DFT (r2SCAN) gives Ba6PdAu (space group R-3) a modulus of elasticity in shear of 7.2 GPa, a Young's modulus E of 18.3 GPa, a Poisson's ratio ν of 0.27, a mass per unit volume of 4.45 g/cc, a hydrostatic bulk modulus of 13.1 GPa and a universal anisotropy of 0.35.

r2SCAN+rVV10 gives triclinic C4H10Sb (space group P-1) a C 2p electron count per atom (filled states) of 3.4, a C 2p-band center vs. VBM (occupied states) of -5.99 eV, a Sb 5s electron count per atom (filled states) of 1.6, a Sb 5s-band center vs. VBM (occupied states) of -8.53 eV, a Sb 5p electron count per atom (filled states) of 2.9 and a Sb 5p-band center vs. VBM (occupied states) of -2.74 eV.

r2SCAN+U predicts that tetragonal aluminum chromium molybdenum oxide AlCrMoO6 (space group P4_2nm) has an Al 3p electron count per atom (filled states) of 0.6, an Al 3p-band center vs. VBM (occupied states) of -5.19 eV, a Cr 3d electron count per atom (filled states) of 4.0, a Cr 3d-band center vs. VBM (occupied states) of -2.39 eV, a Mo 4d electron count per atom (filled states) of 3.2 and a Mo 4d-band center vs. VBM (occupied states) of -5.36 eV.

DFT (r2SCAN) predicts that tetragonal Pt-Au-In compound Pt2AuIn2 (space group P4/mbm) has an In 5p electron count per atom (filled states) of 2.1 and an EF-referenced center of mass of the occupied In 5p partial DOS of -4.01 eV.